First-principles data

Crystal  Space group  System  Method  VBM depth below vacuum [eV]
VSbO₄  I4₁md  (101) surface, outermost layer half a layer of O, subsurface Sb, from the bulk band edges  r²SCAN  4.0
BiRhS  P2₁3  (110) surface, outermost layer S, subsurface Rh, from the bulk band edges  HSE06  5.1
half-Heusler HfIrSb  -  (331) surface, outermost layer Hf, subsurface Ir, from the bulk band edges  r²SCAN  3.8
AgZnInSe3  Cm  (010) surface, ending in AgZnInSe3 over AgZnInSe3, from the bulk band edges  HSE06  5.6
zircon-type YVO₄  -  (100) surface, outermost layer O, subsurface YVO₂, from the bulk band edges  HSE06  8.7
α-Hf₂O(PO₄)₂  C2/m  (101̄) surface, outermost layer HfO₃, subsurface O, from the bulk band edges  r²SCAN  7.5
rhombohedral Al₄C₃  R3̄m  (0001) surface, outermost layer Al, subsurface C, from the bulk band edges  HSE06  4.5
BaSr3O4  Pm-3m  (210) surface, ending in BaSrO2 over Sr2O2, from the bulk band edges  HSE06  3.9